Computed values

Q: What does vdW-DF-cx give for Ca4Ag2AuBi (space group R-3m)?
A: The density of electronic states g(E) within roughly 0.4 eV on either side of the Fermi level is 0.520 states/eV per atom.

Task: estimate the r2SCAN result for a neutral vacancy on the Zr sublattice (14-fold site) in trigonal CoSe2Zr6 (space group P31m) (27-atom cell).
Answer: max. displacement of host atoms 0.161 angstrom

Q: What does r2SCAN give for a neutral O interstitial in In2GaAl3Sb6 (space group Pm) (24-atom cell, from the pure elements)?
A: The defect formation energy is -2.13 eV.

Task: estimate the r2SCAN+D3(BJ) result for a two-dimensional (2D) nanosheet of orthorhombic LaSTe2 (space group Cmcm) (2 layers) (remark: doubtful).
Answer: work function Φ 4.88 eV

Task: estimate the PBEsol result for Hf incorporated on the U sublattice in tetragonal SbTeU (space group P4/nmm) (1 in 8).
Answer: cell parameter a 4.230 angstrom, lattice parameter c 8.804 angstrom, average distance from the impurity site to the 9 nearest atoms 3.071 angstrom and relative change in mean atomic volume -1.076 %

Task: estimate the HSE06 result for the (10-10) surface of CaBi (space group P63/mmc) (8.4 Å film) (remark: doubtful: it includes the strain energy of another functional's geometry).
Answer: γ_surf 0.47 J/m2

Q: What does r2SCAN give for the (11-20) surface of GdPtP (space group P-6m2) (4.1 Å film)?
A: The net magnetization is 2.37 μB per atom.

Task: estimate the rev-vdW-DF2 result for a two-dimensional (2D) nanosheet of hexagonal GeI2 (space group P63mc) (2 layers).
Answer: valence band maximum below the vacuum level 5.84 eV

Task: estimate the r2SCAN result for Sr incorporated on the Ba sublattice in orthorhombic BaGa6Mg2 (space group Immm) (1 in 4).
Answer: density of electronic states g(E) within roughly 0.4 eV on either side of the Fermi level 0.296 states/eV per atom

Task: estimate the r2SCAN+rVV10 result for the (001) orthorhombic NiScTi surface (space group Pnma) (14.7 Å film).
Answer: density of electronic states g(E) within roughly 0.2 eV on either side of the Fermi level 0.860 states/eV per atom

Task: estimate the LDA result for the (100) tetragonal Ge2NSc2Y2 surface (space group I4/mmm) (8.5 Å film).
Answer: work function Φ 3.31 eV

Q: What does HSEsol give for the (100) surface of TlInF3 (space group I4/mmm) (6.5 Å film)?
A: The calculated direct gap E_g,dir is 3.155 eV.

Task: estimate the PET-OMAD-S (machine-learned potential) result for tetragonal Al3AuGa3La (space group P4mm).
Answer: transverse wave speed c_T in a polycrystalline solid 1.834 km s⁻¹ and Debye temperature (elastic) 228.9 K

Task: estimate the HSE06 result for orthorhombic F5Rb2Sb (space group Cmcm).
Answer: volume per atom 20.1 Å³ per atom

Task: estimate the optB88-vdW result for trigonal Cl2Lu2Sn (space group P-3m1).
Answer: elastic tensor component C33 34.03 GPa, elastic tensor component C44 11.57 GPa and Hill-averaged Poisson ratio 0.323

Q: What does r2SCAN+rVV10 give for a neutral vacancy on the Ge sublattice in monoclinic CGe2La2Mn2 (space group C2/m) (28-atom cell, from the pure elements) (remark: doubtful: it includes the strain energy of another functional's geometry)?
A: The defect formation energy is -0.30 eV.

Task: estimate the r2SCAN+SOC result for a neutral Pt vacancy (site 2 of 2) in MgScPt4Si2 (space group Amm2) (24-atom cell).
Answer: density of electronic states g(E) within roughly 0.4 eV on either side of the Fermi level 0.337 states/eV per atom

Task: estimate the PBEsol result for the (110) tetragonal ordered Mg0.5Zn0.5Hf0.5Zr0.5 surface (space group P4mm) (4.4 Å film).
Answer: work function Φ 3.71 eV

Task: estimate the PBEsol+D3(BJ) result for Mg2Ga (space group P63/mmc) (remark: doubtful: it includes the strain energy of another functional's geometry).
Answer: ΔE_f -0.07 eV/atom
When Mg2Ga (P-62c) is measured, the formation enthalpy is -35.1 kJ/mol (referred to solid Mg and solid Ga).

Task: estimate the PBEsol+DMFT result for orthorhombic CoCu (space group Pmma).
Answer: maximum long-time d-shell magnetic moment in the paramagnetic phase 1.086 μB, largest instantaneous d-electron local moment 1.671 μB and quasiparticle mass enhancement 1/Z 3.023

Task: estimate the TPSS result for Na incorporated on the Rh sublattice in B2 InRh (1 in 16) (remark: doubtful: it includes the strain energy of another functional's geometry).
Answer: substitution energy E_sub 1.61 eV

Q: What does LDA give for a neutral Zr vacancy (site 1 of 3) in HfZr3O8 (space group Cm) (36-atom cell)?
A: The total spin moment m_s of the cell is 2 μB and the highest spin moment of any atom is 0.533 μB.

Q: What does M11 give for In2Te3 (space group Cm)?
A: The calculated widest DOS gap near the Fermi level E_F is 5.279 eV and the calculated energy gap between occupied and unoccupied states is 5.279 eV.
When In2Te3 (F-43m) is measured, the band gap is 1.2 eV.

Task: estimate the SevenNet-l3i5 (machine-learned potential) result for Ba2CaTaO6 (space group C2/m).
Answer: shear modulus (VRH average) 39.48 GPa, VRH-averaged elastic modulus E 105.4 GPa, Hill-averaged Poisson ratio 0.334, v_L (polycrystal) 5.057 km s⁻¹, transverse wave speed c_T in a polycrystalline solid 2.523 km s⁻¹ and Debye temperature (elastic) 335.6 K